DFT results

Q: What does HSE06 give for a V_O defect in the TiN(111)–m-HfO2(001)–TiN(111) sandwich (0.9 Å from the outermost atomic plane of the electrode at interface 2, coordinated by 1 Hf and 3 Ti, 6.3×10¹³ cm⁻²) (remark: one site in one model; only its sign was checked against measurements)?
A: The shift of the electron barrier (positive if the effective work function rises) is 0.02 eV.

Q: What does r2SCAN give for interstitial N in a stack of orthorhombic Hf0.5Zr0.5O2 between TiN(111) electrodes with 5.6 more O per nm² (interface #2, 1.4 Å from the electrode's outermost atomic layer, 6.3×10¹³/cm²) (remark: one site in one model; the defect moves or rebonds away from this site; the oxide holds a little charge at the Fermi level; only its sign was checked against measurements)?
A: The shift of the electron barrier (positive if the effective work function rises) is 0.31 eV.